First-principles data

According to GGA-PBEsol, bismuth metasilicate in Cmc2$_{1}$ has a mean atomic volume of 13.8 Å³ per atom.